Computed values

PET-OMat-S (machine-learned potential) run on HfSe2 in P63/mmc (remark: doubtful: it includes the strain energy of another functional's geometry) finished: energy relative to the 1T phase = 179.6 meV per atom
DFT (LDA) run on hafnium disulphide in No. 194 (remark: doubtful: it includes the strain energy of another functional's geometry) finished: energy relative to the 1T phase = 213.0 meV per atom